## reaction [Cu(C₂O₄)(H₂O)₄] + C₂O₄²⁻ ⇌ [Cu(C₂O₄)₂(H₂O)]²⁻ + 3 H₂O in aqueous solution, ligand, in any protonation state: oxalate
ωB97M-V/C-PCM//B3LYP-D4 with no outer waters results
remark: the same calculation in ωB97M-V/SMD missed its lab check
log10 of the binding constant at 25 °C: 19.3

## formation of [Fe(C₆H₄O₂)₂(H₂O)₂]⁻ from [Fe(C₆H₄O₂)(H₂O)₄]⁺ and C₆H₄O₂²⁻ in aqueous solution with release of 2 H₂O, ligand, in any protonation state: catecholate
ωB97M-V/C-PCM//B3LYP-D4 with no outer waters results
remark: the same calculation in ωB97M-V/SMD missed its lab check; a ligand is largely a radical, so the oxidation state is only formal
log10 of the binding constant at 25 °C: 35.0

## reaction [Zn(H₂O)₆]²⁺ + C₃H₄N₂ ⇌ [Zn(C₃H₄N₂)(H₂O)₅]²⁺ + H₂O in aqueous solution, ligand, in any protonation state: pyrazole
r²SCAN-D4/SMD//B3LYP-D4 with 12 explicit outer waters results
remark: the same calculation in ωB97M-V/SMD missed its lab check; the method's mean absolute error on like measurements is 1.9 log units
log10 of the binding constant at 25 °C: 3.3

## [Fe(H₂O)₆]3+ + Br- = [FeBr(H₂O)₅]2+ + H₂O (aqueous)
r²SCAN-D4/SMD//B3LYP-D4 with no outer waters results
remark: the same calculation in ωB97M-V/SMD missed its lab check; the method's mean absolute error on like measurements is 8.8 log units
log10 of the binding constant at 25 °C: 13.8

## displacement of one H₂O from aqueous [In(H₂O)₆]³⁺ by SO₃²⁻ to form [In(SO₃)(H₂O)₅]⁺, ligand, in any protonation state: sulfite
ωB97M-V/SMD//B3LYP-D4 with 12 explicit outer waters results
remark: this method missed its lab check; the method's mean absolute error on like measurements is 1.8 log units
log10 of the binding constant at 25 °C: 8.7
standard Gibbs energy of reaction at 25 °C: -49.8 kJ/mol

## aqueous-phase ligand substitution [Hg(H₂O)₆]²⁺ + C₃H₂O₄²⁻ → [Hg(C₃H₃O₄)(OH)(H₂O)₂] + 3 H₂O, ligand, in any protonation state: malonate
ωB97M-V/SMD//B3LYP-D4 with no outer waters results
remark: this method missed its lab check; the method's mean absolute error on like measurements is 8.1 log units
log10 of the binding constant at 25 °C: 16.5
standard Gibbs energy of reaction at 25 °C: -94.4 kJ/mol

## aqueous complex formation ([Zn(H₂O)₆]^2+ + SO₃^2- = [Zn(SO₃)(H₂O)₅] + H₂O), ligand, in any protonation state: sulfite
ωB97M-V/SMD//B3LYP-D4 with 12 explicit outer waters plus a DLPNO-CCSD(T) correction found without them results
remark: the same calculation in ωB97M-V/SMD missed its lab check; the method's mean absolute error on like measurements is 2.3 log units
log10 of the binding constant at 25 °C: 5.9

## displacement of one H₂O from [Ce(HO₂)₂(H₂O)₅]²⁺(aq) by HO₂⁻(aq) to form [Ce(HO₂)₃(H₂O)₄]⁺(aq), ligand, in any protonation state: peroxide
r²SCAN-D4/SMD//B3LYP-D4 with no outer waters results
remark: the same calculation in ωB97M-V/SMD missed its lab check; the method's mean absolute error on like measurements is 8.8 log units
log10 of the binding constant at 25 °C: 21.9